Calculated properties

[r2SCAN] zinc-blende GaAs in F-43m, Zn on Ga's site next to a vacancy of As, charge +2, atom: Ga with 3 As at 2.39 to 2.40 Å, 3.0 Å from the defect: ground-state Bader charge of Ga = 0.62 e, change in Ga Bader charge relative to the perfect crystal = -0.05 e
[r2SCAN] amorphous InGaO_x (In/Ga = 1/5), O atom (bonded to 1 In and 3 Ga; to 3 Ga without the defect; 3.41 Å from the defect) at an O vacancy (charge +2; the missing O was bonded to 2 In and 2 Ga; nearest metals Ga at 1.7 Å, Ga at 2.2 Å, In at 2.5 Å, In at 2.9 Å and Ga at 3.1 Å) (remark: not checked against measurements; a learned potential made the glass; includes a lasting rearrangement of the glass; without the cell's charged background, about 0.2 eV higher per unit of positive charge; with the core hole its sign may differ): initial-state O 1s core-level shift (CLS) from the mean O binding energy in the defect-free film = -0.19 eV, change in the atom's initial-state O 1s binding energy on introducing the defect = -0.47 eV
[DD-PBE0] substitutional Cl at the O site in a-InGaZnO with In:Ga:Zn = 5:1:3 (remark: a learned potential made the glass; not checked against measurements; the sites that gave a value needn't be typical): standard deviation across sites of the reaction energy ΔE for V_O (q = 0) + ½Cl2 → filled vacancy (q = +1) at EF = E_CBM = 0.67 eV, standard deviation across sites of the reaction energy ΔE for V_O (q = +2) + ½Cl2 → filled vacancy (q = +1) at EF = E_CBM = 1.03 eV
[harmonic transition-state theory on RPBE//rev-vdW-DF2] the reaction SiH2Cl2* → SiHCl2* + H* on Si-terminated Mo3Si(110) precovered with 5.9 I per nm², 1.35 nm² cell (remark: an adsorbed state may be short-lived; the reactant is unbound in this method, so this means little): base-10 logarithm of the forward reaction rate constant in s⁻¹ at 200 °C = -9.8, base-10 logarithm of the forward reaction rate constant in s⁻¹ at 300 °C = -6.1, base-10 logarithm of the forward reaction rate constant in s⁻¹ at 400 °C = -3.5
[B3LYP-D4/C-PCM] intermediate 1 in the cleavage of the Si-Si bond of SiH2(SiH3)-SiH3, a cluster model of silicon, by OH⁻ in water, 1 further explicit water, etchant at 1 mol/L, associative path; at this point: adduct: distance between the central Si and the leaving Si = 2.345 angstrom, interatomic distance between Si and O in the new bond = 1.823 angstrom, ∠(new bond, bond to LG) = 98 deg
[rev-vdW-DF2] adsorbate-free Ru(0001), band of the Ta-Cl stretch of Cl bonded to Ta (one mode per cell) at the reacting site after the step TaCl5 → TaCl4* + Cl*, in-plane cell area of 1.0 nm² (remark: not checked against measurements; the product may have lower forms): integrated IR absorption intensity per cell, polarised along the surface normal = 16 km/mol
[r2SCAN] an O vacancy near the interface of amorphous HfO2 on amorphous Al2O3, 5.0 Å into the amorphous Al2O3 from interface 1, at a site bonded to 3 Al, Fermi level at the VBM of amorphous HfO2, against O2 molecules (remark: one site in one model; includes a wider rearrangement of the stack; not converged with the cell's size; an unsure charge correction; not checked against measurements): defect formation energy in charge state +1 = 4.56 eV
[HSE06 (relaxed in HSE06)] Cl_O defect in a-Ga-Zn-O (Ga/Zn = 1/1), site: O, original bonds: O–Ga 1.84 Å, O–Ga 1.86 Å, O–Zn 1.94 Å (remark: a learned potential made the glass; not checked against measurements; one site in one model; includes a lasting rearrangement of the glass): energy of reaction of ½Cl2 with the oxygen vacancy of charge 0 to give a filled site of charge +1 (Fermi level at the bottom of the conduction band, negative if energetically favourable) = -0.92 eV, energy of reaction of ½Cl2 with the oxygen vacancy of charge +2 to give a filled site of charge +1 (Fermi level at the bottom of the conduction band, negative if energetically favourable) = -2.11 eV
[DD-PBE0 on r2SCAN+rVV10 geometries] 2 Sc_Mg + 1 V_Mg in 16-formula-unit rock-salt MgO, lowest-energy arrangement found, fully relaxed cell, Fmm2 (remark: not checked against measurements): calculated Eg = 7.73 eV
[r2SCAN] NbSi2 in P6_222, Co impurity, Δμi ≤ 0 and vacancy E_f ≥ 0 as the only bounds on the rich limits, no limits from other compounds (remark: this method missed its lab check; this route is in doubt): equilibrium activation energy for diffusion by the Nb vacancy mechanism, relative to its most stable site (Nb-rich limit) = 10.25 eV, activation energy for Nb-vacancy-mediated diffusion at equilibrium under Si-rich conditions, referenced to the most stable site = 6.76 eV
[PBEsol on rescaled r2SCAN geometries] added oxygen atom in amorphous Ni50Zr50, average over simulation cells, zero-point energy not included (remark: not checked against measurements; for H in metallic glasses such barriers are mostly above the measured ones; a learned potential made the glass): activation energy Qp for permeation from gaseous triplet O2 on a per-atom basis = -3.43 eV
[LAK on r2SCAN geometries] amorphous InGaO_x (In/Ga = 1/2), O atom (bonded to 3 Ga at 1.85 to 2.28 Å), defect-free, melt-quenched sample 6 (remark: such values missed their lab check; a learned potential made the glass; the sign means little, as η is near 1): ¹⁷O quadrupolar coupling constant C_Q = -4.62 MHz
[G0W0@ωB97X-D3(BJ)//ωB97X-D3(BJ)] gaseous nPr, name: propyl radical (remark: not checked against measurements): vertical ionization energy from occupied level 1 (counted from the HOMO, degenerate levels as one) = 8.5 eV, vertical ionization energy from occupied level 2 (counted from the HOMO, degenerate levels as one) = 12.7 eV, vertical ionization energy from occupied level 3 (counted from the HOMO, degenerate levels as one) = 13.0 eV, vertical ionization energy from occupied level 4 (counted from the HOMO, degenerate levels as one) = 14.5 eV, vertical ionization energy from occupied level 5 (counted from the HOMO, degenerate levels as one) = 15.5 eV, vertical ionization energy from occupied level 6 (counted from the HOMO, degenerate levels as one) = 15.9 eV
[HSE06 ΔSCF] SiO2 on (1-100) GaN, Ga atom (bonded to 3 N at 1.99 to 2.02 Å; 0.0 Å from the defect's centre; 0.6 Å into the GaN from the interface) at a Ga dangling bond (backed by three N) (charge 0; spin moment 1 μB; 0.6 Å into the GaN from the interface) in a stack (remark: atoms' shifts narrowly missed their lab check; one small model of the interface; the mean of any spin-split line): Ga 2p CLS vs. the mean BE in the defect-free GaN interior = -0.22 eV
[transition-state theory on RPBE with r2SCAN+rVV10's prefactor] a single Al adatom on Au(111) under 3% of biaxial tension (remark: not checked against measurements; the search for paths was incomplete; the adatom is metastable, as it's lower once it enters or rearranges the surface; a saddle lies slightly off the traced path): hopping rate per path in the easiest direction at 25 °C = 2.3e+10 s⁻¹, hopping rate per path in the easiest direction at 100 °C = 7e+10 s⁻¹, hopping rate per path in the easiest direction at 250 °C = 2.5e+11 s⁻¹
[a mean-field microkinetic model on optB88-vdW//rev-vdW-DF2 (worse than guessing on published processes)] thermal ALD of Ni2Al3 on Al-terminated Ni2Al3(10-11) from Ni(iPr-dad)2, then AlI3, then H2, doses: 10 Pa for 2 s then 100 Pa for 10 s then 100 Pa for 10 s, with 5 s purges, iPr-dad: 1,4-diisopropyl-1,4-diazabutadiene (remark: this model missed its lab check; the precursor already loosens a ligand as it lands; the model has no sink for the precursor's carbon, so any that stays limits growth; no growth of Ni2Al3, with solid C favoured; that may be false, as this functional puts deposition too far uphill): net Al GPC at 400 °C = 0.00 atoms/nm², net Ni GPC at 400 °C = 0.00 atoms/nm²